DFT results

Crystal, Space group, Method, Remark, ΔE_mix vs. Pm WMo3S5Se3 and Pm WMo3Te5Se3 [meV atom⁻¹]
WMo3TeS4Se3, Pm, PET-OMAD-S (machine-learned potential), doubtful: it includes the strain energy of another functional's geometry, 0.709